Computed values

Crystal & Space group & Case & Theory & Isotropic ¹³C hyperfine coupling constant [MHz] & Dipolar part of the ¹³C hyperfine interaction, (A∥ − A_iso)/2 [MHz] & Voronoi spin population of the atom [electrons] \\
\hline
4H-silicon carbide & P63mc & Mn_Si defect, 4H polytype, charge -1, spin 2, on the quasi-cubic site of Si, about Cs symmetry, nucleus: C with 3 Si at 1.83 to 1.87 Å and 1 Mn at 2.01 Å, 2.01 Å from the atom with the most spin & PBEsol on HSE06 geometries & -7.37 & -1.11 & 0.024 \\